Compound; Case; Theory; Remark; Result
molybdenum complex Mo(cyclo-CCHCHCHCH)(CH2CHCH2)(CO)2 adsorbed on the (321) face of Mo; -; rev-vdW-DF2; -; "shortest adsorbate-surface Mo-Mo bond length 2.56 angstrom; shortest adsorbate-to-substrate C–Mo bond distance 2.16 angstrom; shortest adsorbate-to-substrate H–Mo bond distance 2.14 angstrom; shortest adsorbate-to-substrate O–Mo bond distance 2.13 angstrom; C–H bond length in the adsorbate 1.14 angstrom; max. C-C bond length (adsorbate) 1.51 angstrom"
gas-phase silylation reaction SnCl4 + Si2H6 → Sn(SiH3)Cl3 + SiH3Cl; -; ωB97X-D3(BJ); -; "ΔS_rxn at 298 K and 1 bar 16.3 J/(mol K); ΔZPVE from reactants to products 2.4 kJ/mol"
hydrogenated a-SiCN containing 39 atom % H (Si36N22C28H54 supercell); reaction Si-H + HF → Si-F + H2 of one molecule with one Si-H bond, at one 1.5 Å bond picked for a low product, with the attacked Si bonded to 1 H, 2 N and 1 C, and the leaving H to 1 Si; r²SCAN+rVV10; "this method missed its lab check on reaction energies; the glass is a bond-switching model"; reaction energy ΔE (from the isolated molecule and bare glass, byproduct released as gas, negative if favorable) -1.64 eV
reaction CF3C(O)2CHC(CF3)O* → hfac* + O* on Rh(111); hfac: hexafluoroacetylacetonate; r²SCAN+rVV10//rev-vdW-DF2; "not checked against measurements; the slab's lower magnetic state isn't used"; energy of reaction with all species adsorbed separately -0.87 eV
non-crystalline HfO2 with 6.7 surface OH groups per square nanometer; "reaction O-[C3H9Si]* + Hf(NMe2)4 → O-Hf(NMe2)3* + [C3H9Si]NMe2 (Hf(NMe2)4 = tetrakis(dimethylamido)hafnium) at a full inhibitor layer of (dimethylamino)trimethylsilane (bound by SiMe3(NMe2) + H* → SiC3H9* + C2H7N; 2.5 per nm²), less one molecule per cell,, surface cell area 1.19 nm², p = 10 Pa"; transition-state theory on ωB97M-V//r²SCAN+rVV10; "not checked against measurements; from a constrained structure, not a true saddle; one patch of a glass that a learned potential made; other bonds change too; with estimated vibrations"; lg(k/s⁻¹) for the reaction starting from the adsorbed state, 250 °C -8.0
a 5-atom In cluster on α-cristobalite SiO2(101) with 4.9 single silanols per nm²; unreacted with the surface; rev-vdW-DF2; "the same calculation in r2SCAN+rVV10 missed its lab check; the flat form isn't level"; energy of the heaped or upright form less the flat-lying form -0.06 eV
rutile TiO2/GeO2 (101) superlattice; bilayer period of 2 + 1 cation planes, zero-stress P21/c phase, directions indexed as in ideal rutile; r²SCAN+rVV10; not checked against measurements; "cell parameter a 4.519 angstrom; lattice constant b 4.516 angstrom; cell length c 2.944 angstrom; formula-unit volume 30.04 Å3; max(abs(α − 90°), abs(β − 90°), abs(γ − 90°)) 0.1 degrees"
reaction of PO(OH)2-OSi(OH)3 (phosphosilicate glass model cluster) with OH⁻ in water to break the P–O bond; 3 additional explicit water molecules, 1 M etchant, direct pathway without adduct formation; ωB97M-V/SMD//B3LYP-D4; this method missed its lab check; "gas-phase electronic contribution to ΔG‡ at 25 °C 117.7 kJ/mol; implicit-solvent correction to the activation free energy at 25 °C 18.9 kJ/mol; zero-point correction to the Gibbs free energy barrier at 25 °C -7.1 kJ/mol; thermal enthalpy correction to ΔG‡ (excluding ZPE) at 25 °C 3.3 kJ/mol; −TΔS‡ at 25 °C -6.9 kJ/mol"